Computed values

With r2SCAN+U, we obtain for trigonal RbNiPuBr6 (P-31c, No. 163) an average Bader volume per Rb atom of 30.1 Å^3, an average Bader volume per Ni atom of 11.5 Å^3, an average Bader volume per Pu atom of 21.7 Å^3 and an average Bader volume per Br atom of 39.8 Å^3.
Calculations on monoclinic Tm5Ir2 (C2/c, No. 15) with DFT-r2SCAN yield an average Bader volume per Tm atom of 20.0 Å^3 and an average Bader volume per Ir atom of 36.3 Å^3.
With DFT-r2SCAN, we obtain for CaPt5P (P4/mmm) an average Bader volume per Ca atom of 10.3 Å^3, an average Bader volume per Pt atom of 18.3 Å^3 and an average Bader volume per P atom of 10.9 Å^3.
Calculations on orthorhombic Sr3Bi2F (Pnma, No. 62) with r2SCAN+rVV10 yield an average Bader volume per Sr atom of 21.1 Å^3, an average Bader volume per Bi atom of 57.9 Å^3 and an average Bader volume per F atom of 16.0 Å^3.
With DFT-r2SCAN, we obtain for tetragonal MgNi5Al4 (P4/mmm, No. 123) an average Bader volume per Mg atom of 5.5 Å^3, an average Bader volume per Ni atom of 18.6 Å^3 and an average Bader volume per Al atom of 5.8 Å^3.
Calculations on SrRuRh2Ga4 (R-3m) with DFT-r2SCAN yield an average Bader volume per Sr atom of 20.1 Å^3, an average Bader volume per Ru atom of 16.1 Å^3, an average Bader volume per Rh atom of 21.4 Å^3 and an average Bader volume per Ga atom of 15.7 Å^3.
With DFT-r2SCAN, we obtain for Hf4NiPt3 (Pm) an average Bader volume per Hf atom of 13.5 Å^3, an average Bader volume per Ni atom of 17.7 Å^3 and an average Bader volume per Pt atom of 24.2 Å^3.
Calculations on orthorhombic CaSn2Se4 (Cmcm, No. 63) with r2SCAN+rVV10 yield an average Bader volume per Ca atom of 14.8 Å^3, an average Bader volume per Sn atom of 19.3 Å^3 and an average Bader volume per Se atom of 32.0 Å^3.